Calculated properties

With DFT-r2SCAN, we obtain for the (100) surface of Rb4GaI5 in I4 (5.6 Å film) a surface energy of 0.1 J/m2.

With MACE-MPA-0 (machine-learned potential), we obtain for LaCoBN in P4/nmm, tetragonal a V/N of 13 Å³/atom.